Simulation summary

We ran r²SCAN on LiCuO₂ (Pnma) and found that its net spin moment is 0.00 Bohr magnetons per atom.

When SrZr2Ga2O (Pmmn) is calculated with r²SCAN, the net spin moment is 0.00 Bohr magnetons per atom.